{"compound": "TiN (100), bare", "system": "reaction Ru(chd)(CO)3 → Ru(chd)(CO)2* + CO* (Ru(chd)(CO)3 = tricarbonyl(1,3-cyclohexadiene)ruthenium) at a full inhibitor layer of acetic acid (bound by AcOH → C2H3O2* + ½ H2; 5.6 per nm²), 1.78 nm² cell, gas at 10 Pa", "method": "transition-state theory on r2SCAN+rVV10", "remark": "not checked against measurements; from a constrained structure, not a true saddle; with estimated vibrations", "log10 of the reaction probability per surface collision at 250 °C": -37.4}
{"compound": "gaseous Rh(Me-amd)(cod)", "system": "name: (1,5-cyclooctadiene)(N,N'-dimethylacetamidinato)rhodium", "method": "B2GP-PLYP-D3(BJ)//ωB97X-D3(BJ)", "remark": "not checked against measurements", "vertical ionisation energy (VIE) [eV]": 7.07, "adiabatic ionization energy [eV]": 6.84}